Calculated properties

According to r²SCAN, Ni6Ga2In in C2/m, No. 12 has a calculated energy band gap of 0.00 eV.
According to r²SCAN, GaAl2Sb3 in P3m1 has a compression modulus of 55 GPa.
According to PET-OMAD-S (machine-learned potential), Cs2TlInCl6 in P4/mmm, No. 123 has a formation enthalpy of -1.42 eV atom⁻¹.
According to PBEsol+DMFT, TiSb3P in Pm, No. 6 (+2% strain applied along the [010] axis) has a calculated energy band gap of 0.00 eV.
At the BEEF-vdW level, Lu3CAs in Cmcm, No. 63 (fixed Sc3CAs cell) shows a DOS within ~0.2 eV of EF of 0.709 states/eV per atom.
At the HSE level, Ti2RhNiAg2Al2 in Fmm2, No. 42 (remark: doubtful: it includes the strain energy of another functional's geometry) shows a formation enthalpy of -0.36 eV atom⁻¹.
At the HISS level, C10H4Cl2N4S4 in P21/c, No. 14 shows a me* of 1.28 m0.
At the GGA-PBEsol level, Pb2SnTiO6 in P4/mmm shows a V/N of 12.8 Å³ per atom.
According to PBEsol+DMFT, VSn3S2Se6 in P2/m, No. 10 has a largest paramagnetic-state d-shell local moment at long times of 1.243 μ_B, a maximum instantaneous local moment of a d shell of 2.058 μ_B and a QP mass enhancement of 1.971.
According to HSE, CsAlTe2 in Ama2, No. 40 has a unit-cell edge length a of 6.696 Å, a b of 14.08 Å, a length of lattice vector c of 8.147 Å, a density ρ of 3.590 g/cm^3 and an average nearest-neighbor distance ⟨dNN⟩ of 2.933 Å.
According to GGA-PBEsol, Lu2TiNbO7 in Cm, No. 8 has a net magnetic moment μ of 0.09 Bohr magnetons per atom.
According to GGA-PBEsol, ZnV2O6 (zinc metavanadate) in Amm2, No. 38 has a formation enthalpy of -2.05 eV atom⁻¹.
According to r²SCAN, RuCu4Al5 in C2/m has a formation enthalpy of -0.28 eV atom⁻¹.
At the GGA-PBEsol level, MnZn2 in Pmn21, No. 31 shows a V/N of 13.2 Å³ per atom.
At the GGA-PBEsol level, Sr4PbS5 in I4/m, No. 87 shows a hole effective mass (harmonic mean over directions) of 0.407 m0.
At the SevenNet-l3i5 (machine-learned potential) level, Au2Ag3 in R-3m, No. 166 shows a lowest ω_opt(Γ) (< 0 if imaginary) of 29.24 cm^-1.